Pa2Am4O11 (space group No. 5) by r²SCAN => valence-band hole effective mass at an angle of 19° to the reciprocal axis a* 16 mₑ, mh at 19° to [001] 35 mₑ
MoNi2Pt9 (space group No. 123) by r²SCAN => E_f -0.16 eV per atom